Simulation summary

| Formula | Symmetry | Case | Functional | Result |
|---|---|---|---|---|
| rhombohedral Cu2 Ga1 Rh1 Sc4(101̄0) | No. 166 | 4.0 Å thick layer | r2SCAN+D3(BJ) | theoretical energy band gap 0.00 eV |
| Mg4Pd5Au4 | P-1 | In substituting for Pd (next to 3 Au, 5 Mg and 4 Pd), 1 in 10 | DFT-r2SCAN | mean density of states in a window of roughly ±0.4 eV centred on EF 0.305 states/eV per atom |
| trigonal Se10 Sn4 Zr1 | No. 164 | neutral selenium vacancy (V_Se) (site 4 of 5), simulation box of 45 atoms | HSE06+D3(BJ) | theoretical largest energy gap near the Fermi level 0.914 eV; theoretical energy gap between occupied and unoccupied states 0.914 eV |
| orthorhombic As1 Li1 Sr1 | No. 62 | - | r2SCAN+rVV10 | E_f -1.22 eV atom⁻¹ |
| AlB2-type ScZn₂ | - | - | DFT-r2SCAN | a-axis lattice constant 4.307 angstrom; lattice parameter c 3.193 angstrom |
| orthorhombic As2 Ga1 In1(010) | No. 26 | 14.4 Å thick layer | MGGAC | electron affinity 3.92 eV |
| trigonal V2 W1(101̄0) | No. 164 | 3.7 Å thick layer | r2SCAN+D3(BJ) | mean density of states in a window of roughly ±0.2 eV centred on EF 1.173 states/eV per atom |
| triclinic B1 Cd1 Li1 O3(110) | No. 2 | 8.8 Å thick layer | SevenNet-0 (machine-learned potential) | surface formation energy 0.77 J/m^2 |